DFT results

At the PBE+D3(BJ) level, CdI2-type PtSe2 ((0001) plane strained biaxially by +1.5%) shows a cell length a of 3.830 Å, a lattice parameter c of 4.708 Å, a density of 9.801 g/cm3, a mean distance to the closest neighbouring atom of 2.540 Å, a min. Se–1NN distance of 2.540 Å and a maximum distance from Se to its first-shell neighbors of 2.540 Å. In the lab, unstrained PtSe2 (CdI2 type, P-3m1) shows a = 3.732, c = 5.072 Å. In the lab, unstrained PtSe2 (P-3m1) shows a density of 9.53 g/cm³. At the DFT-PBE level, Zr3Nb2C5 (I4/mmm) (under 5 GPa) shows a cell length a of 3.247 Å, a lattice parameter c of 22.86 Å, a density of 7.159 g/cm3, a mean distance to the closest neighbouring atom of 2.257 Å, a min. C–1NN distance of 2.228 Å and a maximum distance from C to its first-shell neighbors of 2.371 Å. At the rev-vdW-DF2 level, Si8C7Ge (P3m1) shows a cell length a of 3.067 Å, a lattice parameter c of 23.42 Å, a density of 3.320 g/cm3, a mean distance to the closest neighbouring atom of 1.923 Å, a min. Ge–1NN distance of 2.505 Å and a maximum distance from Ge to its first-shell neighbors of 2.505 Å. At the DFT-PBE level, ordered Sc0.8Al0.2N (R-3m) shows a cell length a of 3.142 Å, a lattice parameter c of 38.32 Å, a density of 4.209 g/cm3, a mean distance to the closest neighbouring atom of 2.209 Å, a min. Sc–1NN distance of 2.239 Å and a maximum distance from Sc to its first-shell neighbors of 2.241 Å. According to DFT-PBE, ordered Ga0.5Al0.5As0.5Sb0.5 (P3m1) ((0001) plane strained biaxially by -1.6%) has a cell length a of 4.143 Å, a lattice parameter c of 6.996 Å, a density of 4.684 g/cm3, a mean distance to the closest neighbouring atom of 2.528 Å, a min. Al–1NN distance of 2.514 Å and a maximum distance from Al to its first-shell neighbors of 2.699 Å. At the DFT-PBEsol level, Pt2In3Al (Cmmm) shows a cell length a of 8.858 Å, a lattice parameter b of 12.54 Å, a lattice parameter c of 4.426 Å, a density of 10.29 g/cm3, a mean distance to the closest neighbouring atom of 2.648 Å and a min. Pt–1NN distance of 2.567 Å. At the DFT-PBE level, KRb3Ni2O4 (Amm2) (+1.2% biaxial strain in the (001) plane) shows a cell length a of 6.006 Å, a lattice parameter b of 6.012 Å, a lattice parameter c of 13.00 Å, a density of 3.374 g/cm3, a mean distance to the closest neighbouring atom of 2.158 Å and a min. O–1NN distance of 1.697 Å. At the DFT-PBE level, Ho6Co2In (Immm) shows a cell length a of 9.368 Å, a lattice parameter b of 9.562 Å and a lattice parameter c of 9.948 Å.